rhombohedral Ga2PbI6 [R3] by r2SCAN+rVV10 shifted to the HSE06 gap → refractive index at 589 nm (across c) 2.45, refractive index at 589 nm (along c) 2.47
tetragonal Pt8Ta [I4/mmm] by r²SCAN (remark: metallic, and in good metals electrons carry most of the heat) → bulk over shear modulus 3.08, longitudinal sound speed 4.34 km/s, transverse sound speed 2.07 km/s, mean sound speed 2.33 km/s, Debye temperature 278 K, minimum lattice thermal conductivity 0.76 W/(m K)
orthorhombic VMnCuO4 [Cmcm] by r2SCAN+U → electron density of states mass 10 m_e, effective density of conduction states at 300 K 8e+20 per cm³, distance to the next conduction band of its spin 0.00 eV, hole mass 2.3 m_e, hole density of states mass 4.1 m_e, effective density of valence states at 300 K 2.1e+20 per cm³
cubic InCuPtNi [F-43m] by r²SCAN → states at the Fermi level 0.45 per eV per atom
Ca2Ag2Al3 [C2/m] by r²SCAN → width of hyperbolic range 0.00 eV, mean interband ε2 from 800 to 2500 nm 38
monoclinic Ta2ZrSe6 [C2/m] by r2SCAN+rVV10 → states at the Fermi level per eV per atom of its element (Zr 4d) 0.48, states at the Fermi level per eV per atom of its element (Ta 5d) 1.24, states at the Fermi level per eV per atom of its element (Se 4p) 0.18
PbMg(SO4)2 [C2/m] by r2SCAN shifted to the HSE06 gap+SOC → onset of direct absorption at 1 per μm 5.58 eV, calculated onset above band gap 0.15 eV, onset of direct absorption at 10 per μm 5.70 eV, direct absorption at 589 nm 0.00 per μm, efficiency of an ideal solar cell 0.5 μm thick by direct absorption 0.0 %
Pd5Pt5Zn2 [C2/m] by r²SCAN → nearest neighbours (Pd–Pt) 2.71 Å, nearest neighbours (Pd–Zn) 2.72 Å, nearest neighbours (Pt–Pt) 2.72 Å, nearest neighbours (Pt–Zn) 2.72 Å